Computed values

Q: What does DFT-PBE give for Ni2AlSe2 (space group I4/mmm, #139) (fixed Ni2TlSe2 cell)?
A: The calculated energy gap is 0.00 eV.

Task: estimate the DFT-r2SCAN result for LiInTaP3 (space group Ama2).
Answer: D(E) averaged from about 0.4 eV below to about 0.4 eV above EF 0.308 states/eV per atom